Computed values

Task: estimate the r²SCAN result for AlN in the flat-layer P6_3/mmc-type hexagonal structure (planarity imposed), with Be on 12.5% and Ti on 12.5% of cation sites (cell and ions relaxed to zero stress, single Al$_{36}$Be$_{6}$Ti$_{6}$N$_{48}$ SQS cell) (remark: not checked against measurements).
Answer: total energy relative to the wurtzite structure 155.7 meV per formula unit

Q: What does GGA-PBEsol give for Na+In co-substituted ZnO in the zinc blende structure (cation site fractions: Na 4.17%, In 4.17%) (cell and ions relaxed to zero stress, single Zn$_{44}$Na$_{2}$In$_{2}$O$_{48}$ SQS cell) (remark: not checked against measurements)?
A: The total energy relative to the wurtzite structure is 25.5 meV per formula unit.

Task: estimate the HSE06 on r²SCAN+rVV10 geometries result for zinc blende AlN with Mg on 25% of the cation sites and W on 8.33% of the cation sites (stress-free, one quasi-random Al32Mg12W4N48 cell) (remark: not checked against measurements).
Answer: total energy relative to the wurtzite structure 4.1 meV per formula unit

Q: What does HSE06 on r²SCAN+rVV10 geometries give for cubic zinc blende ZnO with S replacing 4.17% of the anions (Zn$_{48}$O$_{46}$S$_{2}$ cell at its equilibrium lattice parameters) (remark: not checked against measurements)?
A: The total energy relative to the wurtzite structure is 22.0 meV per formula unit.

Task: estimate the LDA result for the layered hexagonal polymorph of ZnO (kept unbuckled) with sodium on 4.17% of the metal sites and 2.08% of the oxygen sites vacant for charge balance (cell and ions relaxed to zero stress, single Zn$_{46}$Na$_{2}$O$_{47}$ SQS cell) (remark: not checked against measurements).
Answer: total energy relative to the wurtzite structure 97.4 meV per formula unit

Q: What does LDA give for NaCl-type AlN with 4.17% Ca and 4.17% Ge substitution on the cation sublattice (cell and ions relaxed to zero stress, single Al$_{44}$Ca$_{2}$Ge$_{2}$N$_{48}$ SQS cell) (remark: the same calculation in r2SCAN+rVV10 missed its lab check)?
A: The total energy relative to the wurtzite structure is 242.7 meV per formula unit.

Q: What does r²SCAN give for h-BN-like ZnO with 4.17% La and 2.08% compensating vacancies on the cation sublattice, constrained to be planar (cell and ions relaxed to zero stress, single Zn$_{45}$La$_{2}$O$_{48}$ SQS cell) (remark: not checked against measurements)?
A: The total energy relative to the wurtzite structure is 126.4 meV per formula unit.

Task: estimate the LDA result for AlN in the flat-layer P6_3/mmc-type hexagonal structure (planarity imposed), with Li on 16.7% and Ta on 16.7% of cation sites (cell and ions relaxed to zero stress, single Al$_{32}$Li$_{8}$Ta$_{8}$N$_{48}$ SQS cell) (remark: not checked against measurements).
Answer: total energy relative to the wurtzite structure 9.5 meV per formula unit

Q: What does HSE06 on r²SCAN+rVV10 geometries give for rock salt AlN with Sb on 4.17% of the cation sites (stress-free, one quasi-random Al46Sb2N48 cell) (remark: the same calculation in r2SCAN+rVV10 missed its lab check)?
A: The total energy relative to the wurtzite structure is 391.0 meV per formula unit.

Q: What does r²SCAN+rVV10 give for NaCl-type AlN with 12.5% Be and 12.5% Sn substitution on the cation sublattice (cell and ions relaxed to zero stress, single Al$_{36}$Be$_{6}$Sn$_{6}$N$_{48}$ SQS cell) (remark: this method missed its lab check)?
A: The total energy relative to the wurtzite structure is 384.2 meV per formula unit.

Q: What does HSE06 on r²SCAN+rVV10 geometries give for ZnO in the flat-layer P6_3/mmc-type hexagonal structure (planarity imposed), with Li on 4.17% and Al on 4.17% of cation sites (cell and ions relaxed to zero stress, single Zn$_{44}$Li$_{2}$Al$_{2}$O$_{48}$ SQS cell) (remark: not checked against measurements)?
A: The total energy relative to the wurtzite structure is 118.7 meV per formula unit.

Q: What does LDA give for NaCl-type Al$_{0.75}$Sc$_{0.25}$N with 2.08% Ca and 2.08% Si substitution on the cation sublattice (cell and ions relaxed to zero stress, single Al$_{34}$Sc$_{12}$SiCaN$_{48}$ SQS cell) (remark: the same calculation in r2SCAN+rVV10 missed its lab check)?
A: The total energy relative to the wurtzite structure is 76.2 meV per formula unit.